Calculated properties

CdGe2Br6 (C2/m, No. 12) | r2SCAN+rVV10 shifted to the HSE06 gap | refractive index in the long-wavelength limit: 2.30 | electronic contribution to the dielectric constant: 5.29 | 589 nm refractive index: 2.43 | Δn (long-wavelength limit): 0.076 | birefringence Δn at 589 nm: 0.093 | Abbe no.: 13
In2CrF4 (I4/mmm, No. 139) | r2SCAN+U | mean net atomic charge of In from Bader analysis: 0.86 e | mean net atomic charge of Cr from Bader analysis: 1.68 e | mean net atomic charge of F from Bader analysis: -0.85 e
C13H14N2O3S (P-1, No. 2) | r2SCAN+rVV10 | EFG tensor eigenvalue V_zz for S: 20.3 ×10²¹ V/m² | η of the EFG at S: 0.69 | unsigned quadrupole coupling constant (QCC) of S: 34.0 MHz | S NQR frequency ν_NQR (highest line): 18.3 MHz
Zn3BeS4 (R3m, No. 160) | HSE06 hybrid DFT | theoretical E_g^dir: 3.83 eV | theoretical SOC-corrected band gap: 3.81 eV
Sn (P6/mmm) | r2SCAN meta-GGA | density of states at the Fermi energy including spin-orbit interaction: 0.47 per eV per atom
C7H9FO2 (C2/c, No. 15) | HSE06 hybrid DFT | theoretical bandgap energy: 3.57 eV
Li5ReO6 (C2/m, No. 12) | r2SCAN meta-GGA | n(Re 5d) per atom summed over filled states: 3.8 | mean energy of the filled rhenium 5d states measured from the valence band edge: -4.87 eV | n(O 2p) per atom summed over filled states: 5.0 | mean energy of the filled oxygen 2p states measured from the valence band edge: -2.00 eV
RbTlSnI4 (I4mm) | r2SCAN+rVV10 shifted to the HSE06 gap | theoretical absorption threshold measured from the band-gap energy: 0.01 eV | photon energy at which the direct absorption coefficient reaches 10 μm⁻¹: 1.82 eV | 589 nm absorption coefficient due to k-conserving transitions: 13 per μm | ideal solar conversion efficiency of a 0.5 micron thick PV cell without phonon-assisted absorption: 33.0 %